{"formula": "tetragonal ZrPdAs2", "sg": "No. 129", "xc": "PET-OMAD-S (machine-learned potential)", "C44 [GPa]": 55.83, "isotropic Poisson ratio (VRH)": 0.323, "polycrystalline longitudinal sound velocity [km s⁻¹]": 4.898, "aggregate shear-wave velocity VS [km s⁻¹]": 2.507, "elastic Debye temperature θD [K]": 324.1}
{"formula": "tetragonal Ga5As3Sb2", "sg": "No. 119", "case": "neutral Sb vacancy, 30-atom supercell", "xc": "hybrid DFT (HSE06)", "calculated maximum bandgap in the neighbourhood of the Fermi energy [eV]": 0.476, "calculated energy of the lowest unoccupied state relative to the highest occupied state [eV]": 0.000, "measured": "GaAs0.6Sb0.4 (alloy, F-43m): band gap 0.95 eV (298 K, E0 transition; flash-evaporated films and bulk samples, optical measurement)"}
{"formula": "monoclinic In6AuNiCoPd", "sg": "No. 6", "xc": "vdW-DF-cx", "remark": "doubtful: it includes the strain energy of another functional's geometry", "formation energy from the elements [eV atom⁻¹]": -0.13}
{"formula": "rhombohedral Ni2Co2Fe3", "sg": "No. 160", "xc": "MEAM (force field)", "B0 [GPa]": 195}
{"formula": "Hg2Zn2S3Se", "sg": "Pm", "xc": "DFT (r2SCAN)", "lattice constant a [Å]": 6.989, "length of lattice vector b [Å]": 4.034, "c-axis lattice parameter [Å]": 7.046}
{"formula": "cubic Li2O", "sg": "No. 225", "xc": "hybrid DFT (HSE06)", "lattice constant a [Å]": 4.572, "measured": "a = 4.62 Å (fluorite, X-ray diffraction)"}
{"formula": "monoclinic NiPt2Y3", "sg": "No. 11", "case": "Ca at the Y position (next to 1 Ni and 6 Pt), 1 out of 12", "xc": "DFT (LDA)", "density of states within about 0.4 eV of the Fermi energy [states/eV per atom]": 0.638}
{"formula": "cubic In2Rh(111) surface", "sg": "No. 225", "case": "3.6 Å thin film", "xc": "r²SCAN+SOC", "remark": "doubtful", "density of states within about 0.2 eV of the Fermi energy [states/eV per atom]": 0.615}
{"formula": "Zr4NO", "sg": "I41md", "case": "(110) surface, 8.0 Å film", "xc": "DFT-PBEsol", "density of states within about 0.2 eV of the Fermi energy [states/eV per atom]": 1.199}
{"formula": "antiperovskite InLa3N", "sg": "No. 221", "case": "neutral In vacancy, 40 atoms per supercell, pure elements as reference", "xc": "PET-OMat-S (machine-learned potential)", "defect formation enthalpy ΔHf [eV]": 2.83}
{"formula": "orthorhombic NiPd6Cr2", "sg": "No. 69", "xc": "DFT (r2SCAN)", "remark": "not the ground state; doubtful", "mean atomic volume [A^3/atom]": 14.3}
{"formula": "orthorhombic Sn2AuAgSb2", "sg": "No. 29", "xc": "DFT (r2SCAN)", "remark": "doubtful: it includes the strain energy of another functional's geometry", "formation energy from the elements [eV atom⁻¹]": 0.02}
{"formula": "monoclinic ZnNaCsS2", "sg": "No. 15", "xc": "DFT-PBEsol", "electron effective mass m* [m0]": 0.25}
{"formula": "Sc3As2S", "case": "slab model of the (10-10) surface, film thickness ~10 Å, {211}-oriented with respect to the parent cubic axes, Er in place of the outermost Sc", "xc": "DFT-PBEsol", "average nearest-neighbour interatomic distance [Å]": 2.633, "thickness d from the bottommost to the topmost atom [Å]": 8.865, "shortest interatomic distance between a substituted site and the remainder of the film [Å]": 2.629}
{"formula": "rhombohedral Ni2Co3Fe2", "sg": "No. 160", "xc": "DFT (r2SCAN)", "lattice constant a [Å]": 2.488, "c-axis lattice parameter [Å]": 43.09}
{"formula": "V3Mo8", "sg": "C2/m", "case": "Ti substituting for V (site 2 of 2), 1 in 9", "xc": "DFT-PBEsol", "density of states within about 0.4 eV of the Fermi energy [states/eV per atom]": 0.582}
{"formula": "Ga2Nb2Ti", "case": "slab model of the (100) surface, ~14 Å thick, indexed on the ordered crystal's axes", "xc": "DFT (r2SCAN)", "remark": "doubtful: the cells may be in different spin or electronic states, so their differences needn't come from the stated change", "WF [eV]": 3.90}
{"formula": "monoclinic CoGe2(100) surface", "sg": "No. 12", "case": "7.2 Å thin film", "xc": "hybrid DFT (HSE06)", "calculated band gap [eV]": 0.00, "measured": "bulk CoGe2 (phase not stated): band gap 0 eV (metallic, no gap)"}
{"formula": "monoclinic HfCu2S3(100) surface", "sg": "No. 11", "case": "12.1 Å thin film", "xc": "rev-vdW-DF2", "CBM depth below vacuum [eV]": 4.55}
{"formula": "YSi2", "sg": "P6/mmm", "case": "Sn substituting for Si, 1 in 16", "xc": "HSE12", "density of states within about 0.4 eV of the Fermi energy [states/eV per atom]": 0.415}
{"formula": "tetragonal SnIr2U2", "sg": "No. 127", "case": "In at the Sn position, In doping level: 25%", "xc": "DFT (r2SCAN)", "density of states within about 0.4 eV of the Fermi energy [states/eV per atom]": 1.271, "spin polarization around the Fermi energy [%]": 49.29, "maximum site-projected spin moment [Bohr magnetons]": 1.776}
{"formula": "rhombohedral Ni8LaCa3", "sg": "No. 160", "xc": "optPBE-vdW", "density of states within about 0.4 eV of the Fermi energy [states/eV per atom]": 0.765}
{"formula": "triclinic SnLa6P2Se3", "sg": "No. 2", "case": "S at the Se position (site 1 of 2), 1 out of 9", "xc": "DFT (r2SCAN)", "lattice constant a [Å]": 4.363, "length of lattice vector b [Å]": 8.743, "c-axis lattice parameter [Å]": 9.767, "mean dopant–neighbour distance over the 6 closest atoms [Å]": 3.046, "change in average atomic volume [%]": -0.626}
{"formula": "monoclinic HfTeSe4", "sg": "No. 12", "case": "two-dimensional crystal, 1L nanosheet", "xc": "HSE03+SOC", "CBM depth below vacuum [eV]": 4.58}
{"formula": "SrRhBi", "sg": "P21/m", "case": "(010) surface, 4.5 Å film", "xc": "hybrid DFT (HSE06)", "density of states within about 0.2 eV of the Fermi energy [states/eV per atom]": 0.738}
{"formula": "trigonal Al2Ti6N", "sg": "No. 164", "case": "Ga at the Al position, 1 out of 6", "xc": "BEEF-vdW", "density of states within about 0.4 eV of the Fermi energy [states/eV per atom]": 1.018}
{"formula": "Ta2Se", "case": "neutral Ta vacancy (14-fold site) in a sheet, 54-atom supercell", "xc": "DFT-PBEsol", "WF [eV]": 3.81}
{"formula": "orthorhombic Al4IrCo7Ta4", "sg": "No. 38", "case": "middle pair", "xc": "HSEsol", "remark": "doubtful: it includes the strain energy of another functional's geometry", "pair interaction energy (negative = attractive) [eV]": -0.053}
{"formula": "trigonal MoTaN2", "sg": "No. 164", "xc": "DFT-PBEsol", "lattice constant a [Å]": 2.867, "c-axis lattice parameter [Å]": 5.741, "mass per unit volume [g cm⁻³]": 12.39, "average nearest-neighbour interatomic distance [Å]": 2.186, "minimum interatomic distance [Å]": 2.181}
{"formula": "titanite-type CaGe2O5", "sg": "No. 15", "case": "Se at the O position (site 1 of 3), 1 out of 20", "xc": "r²SCAN-L", "calculated maximum bandgap in the neighbourhood of the Fermi energy [eV]": 2.095, "calculated energy of the lowest unoccupied state relative to the highest occupied state [eV]": 2.095}
{"formula": "BaAl2Sn2", "sg": "P4/nmm", "xc": "DFT-PBEsol", "density of states within about 0.4 eV of the Fermi energy [states/eV per atom]": 0.369}
{"formula": "rhombohedral AuK5P2(11-20) surface", "sg": "No. 166", "case": "5.6 Å thin film", "xc": "hybrid DFT (HSE06)", "calculated smallest direct gap [eV]": 0.327}